Calculated properties

formula, symmetry, functional, computed E_g [eV], expt.
K1 Se3 W3, P6₃/m, HSE, 0.00, -
Ag1 Ga1 Si1 Te4, I4̄, HSE, 0.87, -
orthorhombic Sb₂S₃, -, GGA-PBE, 1.30, band gap = 1.7 eV (antimonite)
K1 Li1 Mn2 O5, P1, r2SCAN+U, 2.37, -